Simulation summary

Formula & Case & Theory & Remark & Energy of the adsorbed products relative to the separated reactants [eV] & net reaction energy with reactants and products at infinite separation [eV] & Desorption energy of the gaseous by-product [eV] \\
\hline
a-SiO$_2$ slab with 4.1 surface OH per nm² & reaction C8H11O2Si* + H2O → C8H12O3Si + H* at a full inhibitor layer of trimethoxy(phenyl)silane (bound by SiPh(OMe)3 + H* → SiC8H11O2* + CH4O; 2.1 per nm²), 1.45 nm² cell & r2SCAN+rVV10 & this method missed its lab check on layers' densities and losses; one patch of a glass that a learned potential made; the slab has a lower form & -0.19 & 0.79 & 0.99 \\